First-principles data

CuInP<sub>2</sub>S<sub>6</sub>-type AgBiP<sub>2</sub>S<sub>6</sub> monolayer, uniform polarization reversal at fixed lattice by DFT (LDA) (remark: not checked against measurements) -> switching barrier 27.77 meV per 10-atom cell